Mo2ZnC [No. 166] / RPA@r2SCAN / formation energy: 0.04 eV/atom
Ag2Si3 [P-3m1] / DFT (r2SCAN) / formation energy: 0.45 eV/atom
Be2Cd3Se2Te3 [R3m] / SCAN (remark: doubtful: it includes the strain energy of another functional's geometry) / formation energy: -0.45 eV/atom
TaMoPt4 [No. 47] / DFT-PBEsol / formation energy: -0.58 eV/atom
Ag2F3 [No. 123] / DFT-PBEsol / formation energy: -0.93 eV/atom
AgCo3Al4 [No. 123] / optB88-vdW / formation energy: -0.47 eV/atom
MnCrF6 [No. 148] / r2SCAN-L (remark: doubtful: it includes the strain energy of another functional's geometry) / formation energy: -2.71 eV/atom
MgHfCu4 [No. 216] / DFT-PBEsol / formation energy: -0.15 eV/atom
Y3TaSe7 [No. 63] / DFT-PBEsol / formation energy: -1.37 eV/atom
CsRbSnI6 [No. 129] / PET-OMat-S (machine-learned potential) / formation energy: -1.03 eV/atom
Zr2PdCu3Al2 [No. 156] / hybrid DFT (HSE06) / formation energy: -0.52 eV/atom
ZnHg3Se2Te2 [Cmm2] / PET-MAD-S 1.6+D3(BJ) (machine-learned potential) / formation energy: -0.32 eV/atom